Calculations on CsK3Pd2H4 in P4/mmm, tetragonal (gap: HSE06, wavelength: 589, thickness: 500) with r2SCAN with independent particles and HSE06's gap yield an electronic permittivity by independent particles of 4.92. Calculations on Ag2GeTe3 in Cc, monoclinic (gap: HSE06, wavelength: 589, thickness: 500) with r2SCAN+rVV10 with independent particles and HSE06's gap yield an electronic permittivity by independent particles of 14.99. Calculations on ThNF in R-3m (gap: G0W0, wavelength: 589, thickness: 500) with r2SCAN with independent particles and G0W0's gap yield an electronic permittivity by independent particles of 4.73. With r2SCAN with independent particles and HSE06's gap, we obtain for strontium dihydride in Fm-3m, cubic (gap: HSE06, wavelength: 589, thickness: 500) an electronic permittivity by independent particles of 3.16. Calculations on calcium silicon nitride in I-42d, tetragonal (gap: HSE06, wavelength: 589, thickness: 500) with r2SCAN with independent particles and HSE06's gap yield an electronic permittivity by independent particles of 4.35. With r2SCAN with independent particles and G0W0's gap, we obtain for gamma-lithium metaborate (gap: G0W0, wavelength: 589, thickness: 500) an electronic permittivity by independent particles of 2.57. Calculations on SrAg2SiS4 in I-42m, tetragonal (gap: HSE06, wavelength: 589, thickness: 500) with r2SCAN+rVV10 with independent particles and HSE06's gap yield an electronic permittivity by independent particles of 5.72. With r2SCAN+U with independent particles and HSE06's gap, we obtain for Pb2ZrVO6 in I4mm (gap: HSE06, wavelength: 589, thickness: 500) an electronic permittivity by independent particles of 5.24. With r2SCAN+rVV10 with independent particles and HSE06's gap, we obtain for K2PtP2 in Cmcm (gap: HSE06, wavelength: 589, thickness: 500) an electronic permittivity by independent particles of 8.53. Calculations on TlYSe2 in R-3m, rhombohedral (gap: HSE06, wavelength: 589, thickness: 500) with r2SCAN+rVV10 with independent particles and HSE06's gap yield an electronic permittivity by independent particles of 7.45. With r2SCAN+rVV10 with independent particles and HSE06's gap, we obtain for As2O3 in Fdd2 (gap: HSE06, wavelength: 589, thickness: 500) an electronic permittivity by independent particles of 3.56. With r2SCAN with independent particles and HSE06's gap, we obtain for Li3Mg2ZnN3 in Imm2 (gap: HSE06, wavelength: 400, thickness: 500) an electronic permittivity by independent particles of 4.64. Calculations on dilithium metasilicate in C2/m, monoclinic (gap: HSE06, wavelength: 157, thickness: 500) with r2SCAN with independent particles and HSE06's gap yield an electronic permittivity by independent particles of 2.84. Calculations on LiSrSb in P6_3/mmc, hexagonal (gap: HSE06, wavelength: 589, thickness: 500) with r2SCAN with independent particles and HSE06's gap yield an electronic permittivity by independent particles of 8.33. With r2SCAN with independent particles and HSE06's gap, we obtain for SrCaSi in Pnma (gap: HSE06, wavelength: 589, thickness: 500) an electronic permittivity by independent particles of 12.29. With r2SCAN+rVV10 with independent particles and HSE06's gap, we obtain for Zn2P2Se6 in R-3 (gap: HSE06, wavelength: 589, thickness: 500) an electronic permittivity by independent particles of 7.83. With r2SCAN with independent particles and HSE06's gap, we obtain for LaCuOS in P4/nmm (gap: HSE06, wavelength: 589, thickness: 500) an electronic permittivity by independent particles of 6.09. Calculations on KNaAg2(CO3)2 in Cm, monoclinic (gap: HSE06, wavelength: 589, thickness: 500) with r2SCAN with independent particles and HSE06's gap yield an electronic permittivity by independent particles of 3.32. Calculations on C8H6O4S2 in P-1, triclinic (gap: HSE06, wavelength: 589, thickness: 500) with r2SCAN+D4 with independent particles and HSE06's gap yield an electronic permittivity by independent particles of 3.65. With r2SCAN+rVV10 with independent particles and HSE06's gap, we obtain for KSbSe2 in C2/c, monoclinic (gap: HSE06, wavelength: 589, thickness: 500) an electronic permittivity by independent particles of 6.88. With r2SCAN with independent particles and HSE06's gap, we obtain for Lu2MgTiO6 in P2_1/c, monoclinic (gap: HSE06, wavelength: 589, thickness: 500) an electronic permittivity by independent particles of 4.30. With r2SCAN+rVV10 with independent particles and HSE06's gap, we obtain for Sr2MgP2 in P2_1/c, monoclinic (gap: HSE06, wavelength: 589, thickness: 500) an electronic permittivity by independent particles of 6.95. Calculations on cadmium selenite in Pnma, orthorhombic (gap: HSE06, wavelength: 589, thickness: 500) with r2SCAN with independent particles and HSE06's gap yield an electronic permittivity by independent particles of 3.88. With r2SCAN with independent particles and HSE06's gap, we obtain for copper(I) tetrathiophosphate in Pmn2_1, orthorhombic (gap: HSE06, wavelength: 589, thickness: 500) an electronic permittivity by independent particles of 7.76. Calculations on PdGeF8 in C2, monoclinic (gap: HSE06, wavelength: 589, thickness: 500) with r2SCAN with independent particles and HSE06's gap yield an electronic permittivity by independent particles of 2.96. Calculations on SrEu2Cl6 in P-3m1, trigonal (gap: HSE06, wavelength: 589, thickness: 500) with r2SCAN with independent particles and HSE06's gap yield an electronic permittivity by independent particles of 2.92. With r2SCAN+rVV10 with independent particles and HSE06's gap, we obtain for IrPS in Pca2_1, orthorhombic (gap: HSE06, wavelength: 589, thickness: 500) an electronic permittivity by independent particles of 11.76. Calculations on CsNa2BP2 in I4/mmm, tetragonal (gap: HSE06, wavelength: 589, thickness: 500) with r2SCAN with independent particles and HSE06's gap yield an electronic permittivity by independent particles of 4.90. With r2SCAN with independent particles and HSE06's gap, we obtain for BiAlO3 in Cm, monoclinic (gap: HSE06, wavelength: 589, thickness: 500) an electronic permittivity by independent particles of 5.04. With r2SCAN with independent particles and HSE06's gap, we obtain for Sr2CoH5 in P4/nmm, tetragonal (gap: HSE06, wavelength: 589, thickness: 500) an electronic permittivity by independent particles of 6.49. Calculations on ZnBe4O5 in P2_1, monoclinic (gap: HSE06, wavelength: 589, thickness: 500) with r2SCAN with independent particles and HSE06's gap yield an electronic permittivity by independent particles of 3.00.